DFT results

crystal  symmetry  system  method  remark  mean electron effective mass [m_e]  experiment
Mg$_4$HfTiO$_8$  P222$_1$, #17  -  AM05  doubtful  4.67  -
Sn2ZrTiO6  P4/mmm  -  PBEsol  doubtful  0.74  -
Al$_2$AsSb  R3m, #160  -  r2SCAN  -  0.12  -
corundum-type Rh$_2$O$_3$  -  -  revTPSS  -  2.77  -
InBN2  R3m  at 2.5 GPa  r2SCAN  -  0.20  -
LiAgS  F-43m, #216  -  PBE  -  0.12  -
Cs$_2$TeSe$_2$  Cmc2$_1$, #36  +0.8% uniaxial strain parallel to [010]  LDA  -  0.55  -
Cd$_2$MnZnSe$_4$  Cm, #8  -  PBE  -  0.05  -
Al3As2Sb  I-4m2  +0.75% uniaxial strain along [001]  AM05  doubtful  0.13  -
rock-salt MgS  -  (001) in-plane biaxial strain of +2%, no out-of-plane cell relaxation  LDA  -  0.34  -
SnSi$_3$C$_4$  P-43m, #215  -  GFN1-xTB (tight binding)  -  0.52  -
Sc$_3$B$_4$N$_7$  Cm, #8  P = 2 GPa  rVV10  -  0.54  -
Na3AsSe3  P213  +2.4% biaxial strain in the (001) plane, other dimensions held  PBEsol  doubtful: the k-points may have missed a band edge, or a crossing of bands  2.43  -
Ga$_2$SeS  R3m, #160  -  r2SCAN+D3(BJ)  -  0.40  -
inverse spinel Mg$_2$SnO$_4$  Imma, #74  -  r2SCAN  -  0.33  -
14H-SiC  P3m1, #156  uniaxially strained by +1.6% along [1-100], zero transverse strain  PBEsol  -  0.44  unstrained SiC (phase not stated): electron mass 0.6 m_e
KLiBi$_2$O$_6$  R32, #155  -  PBEsol  doubtful: the gap is so narrow that the bands may be inverted  1.04  -
SrIn$_2$P$_2$  P6$_3$/mmc, #194  -  PBEsol  doubtful: the gap is so narrow that the bands may be inverted  0.06  -
CaMnO$_2$  C2/m, #12  (001) biaxial strain, ε = -2.4%  PBE  doubtful  1.08  -
PbSrHfSnO6  Pmmm  at 9 GPa  PBE  -  0.51  -
Ge2ScSbTe5  Cm  -  rev-vdW-DF2  doubtful: the gap is so narrow that the bands may be inverted  0.08  -
PbZrCO  P3m1, #156  -  LDA  doubtful: the gap is so narrow that the bands may be inverted  0.62  -
Sn$_2$NBr  -  sheet, uniaxial strain of +1.6% in the sheet plane, transverse to the shortest primitive vector  PBE  doubtful  0.29  -
Mg$_2$CdZnO$_4$  Pm, #6  -  r2SCAN  -  0.26  -
CaMg2AsBi  P3m1  -  r2SCAN  doubtful  0.35  -
Y$_2$CdSe$_4$  P3m1, #156  P = 0.5 GPa  PBE  -  0.81  -
ZnInAlO$_4$  Imma, #74  -  r2SCAN  -  0.28  -
GeSb$_2$S$_2$Te$_2$  R3m, #160  (0001) biaxial strain, ε = +1%  LDA  -  0.15  -
Ca2BiTaO6  Pmm2  -  r2SCAN+rVV10  -  2.09  -
NaBaZrBiO6  P42/mmc  -  PBE  doubtful  0.34  -
wurtzite GaP  P63mc  -1.5% biaxial strain in the (0001) plane  PBE  -  0.32  unstrained GaP (zincblende, F-43m): electron mass 0.35 m_e (X minimum)
In3Ga4AlP8  Pm  -  PBEsol  -  0.09  -